Computed values

- Mg2NCl in R-3m: r2SCAN meta-GGA formation energy per atom -1.38 eV per atom
- LuMgRhSn in F-43m, No. 216: DFT (PBE) formation energy per atom -0.46 eV per atom
- Ba6ZnN3 in P63/m: r2SCAN meta-GGA formation energy per atom -0.48 eV per atom
- Rb2PdBrF3 in Amm2: r2SCAN meta-GGA formation energy per atom -2.12 eV per atom